Computed values

Calculations on Ba at the Sr position in intermetallic SrY$_3$Zn$_4$ (P4/mmm, #123) (1/4 substitution) with r2SCAN yield a density of states within about 0.4 eV of the Fermi level of 0.718 states/eV per atom.
With r2SCAN, we obtain for Au at the Sc position in scandium monotelluride (P6$_3$/mmc, #194) (1/16 substitution) a density of states within about 0.4 eV of the Fermi level of 0.641 states/eV per atom.
With PBEsol, we obtain for intermetallic Au$_3$Cu (Pmmn, #59) a density of states within about 0.4 eV of the Fermi level of 0.296 states/eV per atom.
With HSE06, we obtain for In at the Rh position (site 1 of 2) in intermetallic NbRh (Pmma, #51) (1/12 substitution) a density of states within about 0.4 eV of the Fermi level of 0.657 states/eV per atom.
Calculations on intermetallic V$_2$FeGa (Ama2, #40) with OFR2 yield a density of states within about 0.4 eV of the Fermi level of 0.749 states/eV per atom.
With HSE06, we obtain for Nb at the Sc position in ScB$_4$ (scandium boride) (P4/mbm, #127) (1/8 substitution) a density of states within about 0.4 eV of the Fermi level of 0.111 states/eV per atom.
With N12, we obtain for N$_2$Pd$_9$Te$_{16}$ (C2/m, #12) (near configuration) a density of states within about 0.4 eV of the Fermi level of 0.531 states/eV per atom.
With r²SCAN+rVV10, we obtain for neutral Sn on the Ti site in ZrTi$_2$SnSe$_8$ (zirconium titanium tin selenide) (C2/m, #12) (supercell of 36 atoms) a density of states within about 0.4 eV of the Fermi level of 0.213 states/eV per atom.